crystal & case & theory & remark & mean energy of the majority-spin Tl s level in the conduction band (above the valence band edge) [eV] & bottom of the majority-spin Tl s level in the conduction band (above the valence band edge) [eV] & top of the majority-spin Tl s level in the conduction band (above the valence band edge) [eV] & filling of the majority-spin Tl s level in the conduction band [%] & share on Tl of the majority-spin Tl s level in the conduction band [%] \\
\hline
InGaZnO4 (R3m) with Tl on 11.1% of the Zn sites (1.4×10²¹ cm⁻³) & crystal with Ga and Zn in separate layers, periodic array of neutral dopants, at the undoped r2SCAN lattice, no spin-orbit coupling & TASK on r2SCAN geometries & not checked against measurements; its carriers are neither clearly free nor bound & 2.90 & 2.70 & 3.03 & 89 & 35 \\